With PET-OMat-S (machine-learned potential), we obtain for InGa4P5 (R3m, rhombohedral) a formation energy from the elements of -0.4 eV per atom.

With DFT (LDA), we obtain for As4Se7 (P-1, triclinic) (remark: doubtful: it includes the strain energy of another functional's geometry) a formation energy from the elements of 0.1 eV per atom.

Calculations on Ti3RePd2 (P4/mmm, tetragonal) with PET-OMat-S (machine-learned potential) yield a formation energy from the elements of -0.5 eV per atom.

With PET-OMat-S (machine-learned potential), we obtain for LaTaNbRu3 (I4/mmm, tetragonal) a formation energy from the elements of -0.2 eV per atom.

Calculations on Hf3SSe5 (P3m1) with rev-vdW-DF2 (remark: doubtful: it includes the strain energy of another functional's geometry) yield a formation energy from the elements of -1.4 eV per atom.

Calculations on SnHf2S2Se4 (C2, monoclinic) with rVV10 yield a formation energy from the elements of -1.0 eV per atom.

Calculations on Na2ZnO2 (R-3m, rhombohedral) with DFT-HSE06 yield a formation energy from the elements of -1.1 eV per atom. In experiments on Na2ZnO2 (phase not stated), the formation enthalpy is -188 kcal/mol (298 K).

With r²SCAN+rVV10, we obtain for Sn4SSe2Te (P2/m, monoclinic) a formation energy from the elements of -0.4 eV per atom.